Computed values

RPBE//rev-vdW-DF2 predicts that oxygen adatom on (CH3)3CN-precovered molybdenum (110) (2.9 × 10¹⁴ (CH3)3CN per cm²) (lateral cell area: 1.75 nm²) (remark: the same calculation in rev-vdW-DF2 missed its lab check on clean surfaces; the clean surface's cell may differ in width) has a ΔE_ads relative to the clean surface (positive = weaker adsorption) of 0.02 eV. rev-vdW-DF2 predicts that H2 adsorbed on the (0001) face of ruthenium with an existing adlayer of 1.3 EtCp/nm² (lateral cell area: 1.59 nm²) (remark: this method missed its lab check on clean surfaces; an adsorbed state may be short-lived; it may split as it lands; the clean surface's cell may differ in width) has a ΔE_ads relative to the clean surface (positive = weaker adsorption) of 0.03 eV.